Calculated properties

Measurements on HgTe (F-43m) find a longitudinal speed of sound of 2.76 km/s (298 K) and a Debye temperature of 142.8 K (from elastic constants, limit T to 0 K).
Q: What does r²SCAN give for cubic HgTe (space group F-43m, #216) (remark: doubtful: the k-mesh, or the interpolation on it, may be too coarse)?
A: The longitudinal wave speed cL in a polycrystal is 2.635 km/s, the transverse elastic wave velocity in the polycrystal is 1.136 km/s and the θD from elastic constants is 116.3 K.